At the LAK on r2SCAN geometries level, an O atom (bonded to 3 In and 1 Ga; 3.14 Å from the defect) at an O vacancy holding one H (charge -1; as H on metal; the missing O was bonded to 4 In; nearest metals In at 2.2 Å, In at 2.3 Å, In at 2.5 Å, In at 2.6 Å and Ga at 3.5 Å) in amorphous phase of In-Ga-Zn-O with 3:1:1 cation stoichiometry (remark: such values missed their lab check; a learned potential made the glass; it may ionize in a larger cell; metals trap two of the electrons, and in HSE06 such forms are almost never as stable as charge +1; the sign means little, as η is near 1) shows a ¹⁷O NMR quadrupolar coupling parameter C_Q of 2.85 MHz. At the HSE06 on r2SCAN geometries level, an O atom (bonded to 1 Ga and 2 Zn; 3.02 Å from the defect) at an O vacancy holding one H (charge +1; as H on metal; the missing O was bonded to 2 Ga and 1 Zn; nearest metals Ga at 1.8 Å, Zn at 2.0 Å, Ga at 2.8 Å, Ga at 3.5 Å and Ga at 3.6 Å) in a-Ga-Zn-O (cation ratio Ga:Zn = 1:1) (remark: such values missed their lab check; a learned potential made the glass; the sign means little, as η is near 1) shows a ¹⁷O NMR quadrupolar coupling parameter C_Q of 5.05 MHz. At the LAK on r2SCAN geometries level, an O atom (bonded to 3 Ga at 1.82 to 2.03 Å) in a-Ga-Zn-O (cation ratio Ga:Zn = 2:1) (no defects, quench #7) (remark: such values missed their lab check; a learned potential made the glass) shows a ¹⁷O NMR quadrupolar coupling parameter C_Q of 4.63 MHz. At the HSE06 on r2SCAN geometries level, an O atom (neighbours Ga at 1.82 Å (which has 4 O), Zn at 1.91 Å (4 O), In at 2.17 Å (5 O); 2.77 Å from the defect) at interstitial H (charge -1; as H on metal; nearest metals In at 1.8 Å, Zn at 1.9 Å, Zn at 2.5 Å, Zn at 3.0 Å and Zn at 3.0 Å) in amorphous phase of In-Ga-Zn-O with 1:3:6 cation stoichiometry (remark: such values missed their lab check; a learned potential made the glass; usually not the lowest form at this charge) shows a ¹⁷O NMR quadrupolar coupling parameter C_Q of 4.72 MHz and a η$_{Q}$ of 0.27. At the DFT-r2SCAN level, an O atom (bonded to 2 In and 2 Zn; 3.89 Å from the defect) at interstitial H (charge -1; as H on metal; nearest metals Zn at 1.7 Å, Zn at 1.7 Å, Zn at 2.1 Å, Zn at 2.6 Å and In at 3.1 Å) in a-In-Zn-O (cation ratio In:Zn = 1:5) (remark: such values missed their lab check; a learned potential made the glass; usually not the lowest form at this charge) shows a ¹⁷O NMR quadrupolar coupling parameter C_Q of -3.29 MHz and a η$_{Q}$ of 0.10. According to HSE06 on r2SCAN geometries, an O atom (bonded to 1 In and 2 Zn; to 1 In and 3 Zn without the defect; 3.80 Å from the defect) at interstitial H (charge +1; as a hydroxyl; nearest metals Zn at 2.3 Å, Zn at 2.4 Å, Zn at 2.5 Å, Zn at 2.8 Å and In at 3.3 Å) in amorphous In-Zn oxide (In:Zn = 1:3) (remark: such values missed their lab check; a learned potential made the glass; includes a lasting rearrangement of the glass; the sign means little, as η is near 1) has a ¹⁷O NMR quadrupolar coupling parameter C_Q of -3.92 MHz. According to HSE06 on r2SCAN geometries, an O atom (bonded to 2 In and 2 Zn; 2.41 Å from the defect) at interstitial H (charge -1; as H on metal; nearest metals Zn at 1.6 Å, Zn at 1.9 Å, In at 2.0 Å, Zn at 2.2 Å and In at 3.4 Å) in amorphous phase of In-Ga-Zn-O with 5:1:6 cation stoichiometry (remark: such values missed their lab check; a learned potential made the glass; usually not the lowest form at this charge) has a ¹⁷O NMR quadrupolar coupling parameter C_Q of 2.71 MHz. At the DFT-r2SCAN level, an O atom (bonded to 3 In and 1 Ga; 3.46 Å from the defect) at interstitial H (charge -1; as H on metal; nearest metals In at 1.9 Å, In at 1.9 Å, In at 2.4 Å, In at 3.1 Å and In at 3.2 Å) in a-In-Ga-O (cation ratio In:Ga = 3:1) (remark: such values missed their lab check; a learned potential made the glass; usually not the lowest form at this charge; the sign means little, as η is near 1) shows a ¹⁷O NMR quadrupolar coupling parameter C_Q of -0.99 MHz and a η$_{Q}$ of 0.92. According to r2SCAN with semicore states, an O atom (bonded to 3 Ga at 1.79 to 1.98 Å) in a-In-Ga-O (cation ratio In:Ga = 1:5) (no defects, quench #5) (remark: such values missed their lab check; a learned potential made the glass; the sign means little, as η is near 1) has a ¹⁷O NMR quadrupolar coupling parameter C_Q of 4.12 MHz. According to HSE06 on r2SCAN geometries, an O atom (neighbours Ga at 1.86 Å (which has 4 O), Ga at 1.89 Å (3 O), Ga at 2.15 Å (5 O); 3.18 Å from the defect) at an O vacancy holding one H (charge -1; as H on metal; the missing O was bonded to 3 Ga and 1 Zn; nearest metals Ga at 1.6 Å, Ga at 1.7 Å, Ga at 2.3 Å, Zn at 2.6 Å and Ga at 3.4 Å) in a-Ga-Zn-O (cation ratio Ga:Zn = 5:1) (remark: such values missed their lab check; a learned potential made the glass; metals trap two of the electrons) has a ¹⁷O NMR quadrupolar coupling parameter C_Q of 4.21 MHz and a η$_{Q}$ of 0.84. At the LAK on r2SCAN geometries level, an O atom (bonded to 2 In and 2 Zn at 1.89 to 2.21 Å) in a-In-Zn-O (cation ratio In:Zn = 2:1) (no defects, quench #4) (remark: such values missed their lab check; a learned potential made the glass) shows a ¹⁷O NMR quadrupolar coupling parameter C_Q of -2.03 MHz. At the DFT-r2SCAN level, an O atom (neighbours Zn at 2.00 Å (which has 4 O), In at 2.07 Å (4 O), Zn at 2.13 Å (4 O), In at 2.20 Å (4 O); 3.01 Å from the defect) at an O vacancy holding two H (charge 0; as two H on metals; the missing O was bonded to 4 In; nearest metals In at 2.2 Å, In at 2.3 Å, In at 2.4 Å, In at 2.8 Å and Zn at 3.0 Å) in amorphous phase of In-Ga-Zn-O with 2:1:3 cation stoichiometry (remark: such values missed their lab check; a learned potential made the glass) shows a ¹⁷O NMR quadrupolar coupling parameter C_Q of -3.40 MHz and a η$_{Q}$ of 0.39. According to LAK on r2SCAN geometries, an O atom (bonded to 3 Ga; 3.76 Å from the defect) at an O vacancy (charge +2; the missing O was bonded to 3 Ga; nearest metals Ga at 1.7 Å, Ga at 2.1 Å, Ga at 2.8 Å, Ga at 3.1 Å and Ga at 3.6 Å) in amorphous Ga2O3 (remark: such values missed their lab check; a learned potential made the glass; includes a lasting rearrangement of the glass) has a ¹⁷O NMR quadrupolar coupling parameter C_Q of 4.78 MHz. At the LAK on r2SCAN geometries level, an O atom (bonded to 1 In and 2 Ga; 3.17 Å from the defect) at an O vacancy (charge +2; the missing O was bonded to 1 In and 2 Ga; nearest metals Ga at 2.1 Å, In at 2.1 Å, Ga at 2.2 Å, Ga at 2.6 Å and Ga at 3.4 Å) in a-In-Ga-O (cation ratio In:Ga = 1:2) (remark: such values missed their lab check; a learned potential made the glass) shows a ¹⁷O NMR quadrupolar coupling parameter C_Q of 4.01 MHz. At the LAK on r2SCAN geometries level, an O atom (bonded to 1 In and 2 Ga; 2.94 Å from the defect) at an O vacancy holding one H (charge +1; as H on metal; the missing O was bonded to 2 In and 2 Ga; nearest metals Ga at 1.9 Å, In at 2.3 Å, Ga at 2.5 Å, In at 2.8 Å and Ga at 3.6 Å) in amorphous phase of In-Ga-Zn-O with 2:3:1 cation stoichiometry (remark: such values missed their lab check; a learned potential made the glass) shows a ¹⁷O NMR quadrupolar coupling parameter C_Q of 5.40 MHz. According to DFT-r2SCAN, an O atom (bonded to 3 In and 1 Zn; 2.98 Å from the defect) at an O vacancy (charge +2; the missing O was bonded to 2 In, 1 Ga and 1 Zn; nearest metals In at 2.4 Å, In at 2.5 Å, Ga at 2.6 Å, Zn at 2.9 Å and Zn at 3.0 Å) in amorphous In-Ga-Zn oxide (In:Ga:Zn = 3:2:1) (remark: such values missed their lab check; a learned potential made the glass) has a ¹⁷O NMR quadrupolar coupling parameter C_Q of -3.51 MHz and a η$_{Q}$ of 0.63. According to LAK on r2SCAN geometries, an O atom (bonded to 1 In and 2 Ga; 2.85 Å from the defect) at an O vacancy (charge 0; the missing O was bonded to 3 In and 1 Ga; nearest metals Ga at 1.6 Å, In at 2.1 Å, In at 2.6 Å, In at 2.6 Å and Ga at 3.6 Å) in a-In-Ga-O (cation ratio In:Ga = 1:1) (remark: such values missed their lab check; a learned potential made the glass) has a ¹⁷O NMR quadrupolar coupling parameter C_Q of 5.72 MHz. According to HSE06 on r2SCAN geometries, an O atom (bonded to 3 In and 1 Zn; 3.85 Å from the defect) at an O vacancy holding one H (charge +1; as H on metal; the missing O was bonded to 2 Ga and 1 Zn; nearest metals Ga at 1.8 Å, Zn at 1.9 Å, Ga at 2.8 Å, Ga at 3.2 Å and In at 3.5 Å) in amorphous phase of In-Ga-Zn-O with 10:1:1 cation stoichiometry (remark: such values missed their lab check; a learned potential made the glass) has a ¹⁷O NMR quadrupolar coupling parameter C_Q of 2.87 MHz. At the DFT-r2SCAN level, an O atom (bonded to 3 In and 1 Zn; 3.03 Å from the defect) at an O vacancy holding one H (charge +1; as H on metal; the missing O was bonded to 2 In and 2 Zn; nearest metals Zn at 1.9 Å, In at 2.2 Å, In at 2.3 Å, Zn at 2.7 Å and In at 3.8 Å) in amorphous In-Zn oxide (In:Zn = 5:1) (remark: such values missed their lab check; a learned potential made the glass) shows a ¹⁷O NMR quadrupolar coupling parameter C_Q of -1.90 MHz and a η$_{Q}$ of 0.65. At the r2SCAN with semicore states level, an O atom (bonded to 2 Ga at 1.79 to 1.87 Å) in amorphous phase of In-Ga-Zn-O with 1:2:1 cation stoichiometry (no defects, quench #5) (remark: such values missed their lab check; a learned potential made the glass) shows a ¹⁷O NMR quadrupolar coupling parameter C_Q of -5.42 MHz. At the r2SCAN with semicore states level, an O atom (bonded to 4 Zn at 1.94 to 2.04 Å) in a-In-Zn-O (cation ratio In:Zn = 1:2) (no defects, quench #7) (remark: such values missed their lab check; a learned potential made the glass; the sign means little, as η is near 1) shows a ¹⁷O NMR quadrupolar coupling parameter C_Q of 1.21 MHz. According to HSE06 on r2SCAN geometries, an O atom (bonded to 2 In and 1 Zn; 3.15 Å from the defect) at interstitial H (charge -1; as a hydroxyl; nearest metals Zn at 2.5 Å, In at 2.7 Å, In at 2.8 Å, In at 3.0 Å and Zn at 3.1 Å) in amorphous In-Ga-Zn oxide (In:Ga:Zn = 2:1:2) (remark: such values missed their lab check; a learned potential made the glass; metals trap two of the electrons, and in HSE06 such forms are almost never as stable as charge +1; includes a lasting rearrangement of the glass) has a ¹⁷O NMR quadrupolar coupling parameter C_Q of 4.61 MHz. According to r2SCAN with semicore states, an O atom (bonded to 3 In and 1 Ga at 1.95 to 2.36 Å) in a-In-Ga-O (cation ratio In:Ga = 2:1) (no defects, quench #7) (remark: such values missed their lab check; a learned potential made the glass) has a ¹⁷O NMR quadrupolar coupling parameter C_Q of 2.16 MHz. According to DFT-r2SCAN, an O atom (bonded to 1 In and 2 Ga; 3.83 Å from the defect) at an O vacancy (charge +2; the missing O was bonded to 1 In and 2 Ga; nearest metals Ga at 2.6 Å, In at 2.6 Å, Ga at 2.8 Å, Ga at 3.0 Å and Ga at 3.2 Å) in amorphous phase of In-Ga-Zn-O with 1:4:1 cation stoichiometry (remark: such values missed their lab check; a learned potential made the glass) has a ¹⁷O NMR quadrupolar coupling parameter C_Q of 5.90 MHz and a η$_{Q}$ of 0.23. At the DFT-r2SCAN level, an O atom (bonded to 1 In, 1 Ga and 1 Zn; 3.53 Å from the defect) at an O vacancy with one H 3.7 Å away (charge -1; as H on metal; the missing O was bonded to 1 In, 1 Ga and 1 Zn; the metals nearest to the vacant site are In at 2.2 Å, In at 2.6 Å, Ga at 3.3 Å, Zn at 3.6 Å and Ga at 3.8 Å) in amorphous In-Ga-Zn oxide (In:Ga:Zn = 2:1:1) (remark: such values missed their lab check; a learned potential made the glass; it may ionize in a larger cell; metals trap two of the electrons, and in HSE06 such forms are almost never as stable as charge +1; includes a lasting rearrangement of the glass) shows a ¹⁷O NMR quadrupolar coupling parameter C_Q of 4.28 MHz and a η$_{Q}$ of 0.57. According to r2SCAN with semicore states, an O atom (bonded to 1 Ga and 2 Zn at 1.83 to 1.98 Å) (the higher in coupling of 2 such) in a-Ga-Zn-O (cation ratio Ga:Zn = 1:5) (no defects, quench #5) (remark: such values missed their lab check; a learned potential made the glass; the sign means little, as η is near 1) has a ¹⁷O NMR quadrupolar coupling parameter C_Q of 4.39 MHz. According to HSE06 on r2SCAN geometries, an O atom (bonded to 3 In and 1 Ga; 3.84 Å from the defect) at interstitial H (charge -1; as a hydroxyl; nearest metals In at 2.6 Å, In at 2.7 Å, In at 2.7 Å, In at 2.7 Å and In at 2.7 Å) in amorphous phase of In-Ga-Zn-O with 4:1:1 cation stoichiometry (remark: such values missed their lab check; a learned potential made the glass; the structure isn't a minimum in HSE06; it may ionize in a larger cell; metals trap two of the electrons, and in HSE06 such forms are almost never as stable as charge +1) has a ¹⁷O NMR quadrupolar coupling parameter C_Q of 3.53 MHz. At the HSE06 on r2SCAN geometries level, an O atom (bonded to 2 Ga and 2 Zn; to 2 Ga and 1 Zn without the defect; 3.83 Å from the defect) at an O vacancy with one H 2.2 Å away (charge -1; as H on metal; the missing O was bonded to 2 Ga and 1 Zn; the metals nearest to the vacant site are Ga at 1.6 Å, Zn at 1.7 Å, Ga at 2.7 Å, Zn at 3.1 Å and Zn at 3.2 Å) in amorphous phase of In-Ga-Zn-O with 1:1:2 cation stoichiometry (remark: such values missed their lab check; a learned potential made the glass; metals trap two of the electrons, and in HSE06 such forms are almost never as stable as charge +1; includes a lasting rearrangement of the glass) shows a ¹⁷O NMR quadrupolar coupling parameter C_Q of -2.89 MHz. According to DFT-r2SCAN, an O atom (bonded to 3 In and 1 Zn; 3.08 Å from the defect) at an O vacancy holding two H (charge 0; as two H on metals; the missing O was bonded to 2 In, 1 Ga and 1 Zn; nearest metals In at 2.0 Å, In at 2.2 Å, Ga at 2.3 Å, Zn at 2.8 Å and Ga at 3.3 Å) in amorphous In-Ga-Zn oxide (In:Ga:Zn = 3:1:2) (remark: such values missed their lab check; a learned potential made the glass; includes a lasting rearrangement of the glass) has a ¹⁷O NMR quadrupolar coupling parameter C_Q of 2.30 MHz and a η$_{Q}$ of 0.58. According to HSE06 on r2SCAN geometries, an O atom (bonded to 1 Ga and 3 Zn; 3.15 Å from the defect) at an O vacancy holding one H (charge -1; as H on metal; the missing O was bonded to 1 Ga and 2 Zn; nearest metals Zn at 1.3 Å, Zn at 2.0 Å, Ga at 2.7 Å, Ga at 3.2 Å and Ga at 3.4 Å) in a-Ga-Zn-O (cation ratio Ga:Zn = 1:2) (remark: such values missed their lab check; a learned potential made the glass; metals trap two of the electrons, and in HSE06 such forms are almost never as stable as charge +1) has a ¹⁷O NMR quadrupolar coupling parameter C_Q of -3.97 MHz. According to LAK on r2SCAN geometries, an O atom (bonded to 2 In and 2 Zn at 1.97 to 2.20 Å) in amorphous phase of In-Ga-Zn-O with 5:1:3 cation stoichiometry (no defects, quench #6) (remark: such values missed their lab check; a learned potential made the glass) has a ¹⁷O NMR quadrupolar coupling parameter C_Q of 1.92 MHz.